With HSE06@PBE, we obtain for a neutral $\mathrm{H_{i}}$ center in rock salt NaF (Fm$\bar{3}$m) (32-atom host supercell) a theoretical gap between filled and empty levels of 4.211 eV, a net spin moment of the cell of 1 μB and a largest spin moment on one atom of 0.250 μB.

Calculations on a neutral $\mathrm{V_{Cd}}$ center in ordered Mg$_{0.5}$Cd$_{0.5}$Te (P3m1) (pure-element reservoirs, 36-atom supercell) with PBE (remark: doubtful: it includes the strain energy of another functional's geometry) yield a defect formation energy of 2.44 eV.

With optB88-vdW, we obtain for HfTaC$_2$(10$\bar{1}$0) (R$\bar{3}$m) (t$_{film}$ = 5.6 Å) a density of states within about 0.2 eV of the Fermi level of 0.551 states/eV per atom.

With PBEsol, we obtain for Ti$_2$HgSn (Pmmm) a volume of 18.2 Å³/atom.

Calculations on the (110) surface of SnSiGe2 (I-42d) (4.1 Å film, hydrogen-capped) with PBEsol yield an ionization energy of 4.93 eV.

Calculations on rock salt HfN(001) (Fm$\bar{3}$m) (t$_{film}$ = 11.2 Å) with PW91 (remark: doubtful: it includes the strain energy of another functional's geometry) yield a surface energy of 1.43 J/m2.

Calculations on a 2D sheet of Ti$_4$S$_4$TeSe$_3$ (P3m1) (number of layers: 2) with PBE+D3(BJ) yield a mean distance to the nearest neighbour of 2.464 Å, a height between the outermost atoms of 9.214 Å and a mean spacing of the layers of 5.926 Å.

Experimentally, Te (P3121) has an ionisation energy of 4.9 eV (photoemission threshold). With PBE, we obtain for trigonal Te(0001) (t$_{film}$ = 11.9 Å) an ionization energy of 5.33 eV.

With PBE0@PBE, we obtain for 3C-SiC(110) (slab thickness 6.2 Å, H-passivated) an ionization energy of 6.14 eV.

With MACE-MPA-0 (machine-learned potential), we obtain for a neutral $\mathrm{H_{i}}$ center in alpha-Ga$_4$GeO$_8$ (pure-element reservoirs, 26-atom supercell) a defect formation energy of -0.31 eV.

Calculations on a $\mathrm{N_{O}}$ center in low quartz (SiO$_2$) (1/18 substitution) with SevenNet-l3i5 (machine-learned potential) yield a substitution energy of 5.43 eV.

With PBEsol, we obtain for the (110) surface of ScInN2 (P4/mmm) (9.1 Å film) (remark: doubtful: the gap is so narrow that the bands may be crossed or inverted) a theoretical smallest direct gap of 0.650 eV.

With PBEsol, we obtain for Li$_2$MgZrO$_4$(100) (I$\bar{4}$m2) (t$_{film}$ = 8.4 Å) a surface energy of 0.93 J/m2.

Calculations on the (10$\bar{1}$0) facet of lithium-intercalated graphite (LiC$_6$) (t$_{film}$ = 11.2 Å) with PBEsol yield a density of states within about 0.2 eV of the Fermi level of 0.280 states/eV per atom.

With HSE06+D3(BJ)-ATM, we obtain for a neutral H interstitial in K6Si2O7 (P21/c) (30-atom cell) a theoretical widest gap near the Fermi level of 3.822 eV, a theoretical gap between filled and empty levels of 0.895 eV, a net spin moment of the cell of 1 μB and a largest spin moment on one atom of 0.073 μB.

With LDA, we obtain for zinc blende Sn$_{0.5}$Ge$_{0.5}$ (remark: doubtful) a density of states within about 0.2 eV of the Fermi level of 0.020 states/eV per atom.